DFT results

formula & symmetry & system & theory & result \\
\hline
Sr2NI & R-3m & electrons & r²SCAN with spin–orbit coupling & S at carrier concentration 1e+18 cm⁻³ and T = 900 K -671 μV K⁻¹; S at carrier concentration 1e+19 cm⁻³ and T = 900 K -474 μV K⁻¹; S at carrier concentration 1e+20 cm⁻³ and T = 900 K -279 μV K⁻¹; S at carrier concentration 1e+21 cm⁻³ and T = 900 K -112 μV K⁻¹ \\
CeHf₃O₈ & P1̄, #2 & - & r²SCAN & O a-axis RMS displacement at 298 K 0.078 Å; r.m.s. amplitude of vibration of oxygen parallel to the b axis at 298 K 0.082 Å; u_rms,∥c(O, 298 K) 0.081 Å \\
Sr3P3N7 & P2/c & - & r²SCAN & constant-volume specific heat capacity at 298 K 0.468 J/g·K \\
ScRhTe & F-43m & - & r²SCAN & highest electromechanical coupling k² in the thickness-shear mode 0.6 %; maximum effective transverse piezoelectric coefficient e31,f 0.29 C m⁻²; largest energy harvesting figure of merit e31,f²/ε 0.47 GPa \\